First-principles data

m-hafnium oxide, Mo replacing Hf, total magnetic moment 2 μB for q = 0 and 3 μB for q = -1 / DD-r2SCAN + one-dimensional multiphonon theory with HSE06 coupling (remark: such values missed their lab check badly, and real capture can be far faster) / direct non-radiative multiphonon capture cross-section for electrons at room temperature, defect initially in charge state 0 3.9e-17 cm²
4H-silicon carbide, Ni replacing Si, at a hexagonal (h) Si lattice site, total spin moment 2 μB in the 0 charge state and 3 μB in the -1 charge state / DD-r2SCAN + one-dimensional multiphonon theory with HSE06 coupling (remark: from an extrapolated curve; other routes probably dominate; such values missed their lab check badly, and real capture can be far faster) / hole trapping cross-section at room temperature, direct multiphonon mechanism, trap charge -1 before capture 6.8e-16 cm²